Simulation summary

Calculations on cubic hafnium(IV) nitride (I-43d) with MS-PBEl yield a ΔE_f of -1.52 eV per atom. Calculations on cubic Al1 Au2 Ti1 (Fm-3m) with PBEsol yield a ΔE_f of -0.48 eV per atom. With LDA, we obtain for trigonal Ag2 Ba1 Mg1 O8 V2 (P-3) a ΔE_f of -2.43 eV per atom. With PET-OMat-S+D3(BJ) (machine-learned potential), we obtain for rhombohedral Ag1 P1 Sn1 (R3m) a ΔE_f of 0.12 eV per atom. Calculations on ScAlTa2O8 (P2/m) with SCAN (remark: doubtful: it includes the strain energy of another functional's geometry) yield a ΔE_f of -3.32 eV per atom. With LDA, we obtain for hexagonal Al6 Co1 Ge2 (P-62m) a ΔE_f of -0.21 eV per atom. With RPA@r2SCAN, we obtain for trigonal Ag1 Rh1 S2 (P-3m1) a ΔE_f of -0.41 eV per atom. Calculations on triclinic Au4 Mg2 S5 Se3 (P1) with PET-OMat-S (machine-learned potential) yield a ΔE_f of -0.38 eV per atom. Calculations on monoclinic Ag1 Al6 Cu1 Ni4 (C2/m) with PBEsol yield a ΔE_f of -0.47 eV per atom. With vdW-DF3-opt1, we obtain for monoclinic titanium tritelluride (P2_1/m) a ΔE_f of -0.52 eV per atom. Calculations on cubic Cu1 Pt1 Sb1 (F-43m) with PET-MAD-S 1.6 (machine-learned potential) yield a ΔE_f of -0.23 eV per atom. With MACE-MPA-0 (machine-learned potential), we obtain for Ta2Mo (Cmcm) a ΔE_f of -0.14 eV per atom. With PET-OMat-S (machine-learned potential), we obtain for tetragonal Co1 Fe2 Ge1 (P4/mmm) a ΔE_f of -0.10 eV per atom. Calculations on orthorhombic Bi1 Hg1 Sb1 Sn1 (I2_12_12_1) with LDA yield a ΔE_f of 0.09 eV per atom. Calculations on cubic Cu4 In1 Mn1 (F-43m) with HSE06 yield a ΔE_f of -0.09 eV per atom. With HSE06, we obtain for tetragonal Ba2 Br1 Sb1 (P4/mmm) (remark: doubtful: it includes the strain energy of another functional's geometry) a ΔE_f of -1.70 eV per atom.